[r2SCAN meta-GGA] eulytite-type bismuth germanate: energy of the self-trapped electron level below the conduction band edge = 2.32 eV, electron self-trapping energy = 0.44 eV, depth of the small electron polaron state localised on bismuth = 0.00 eV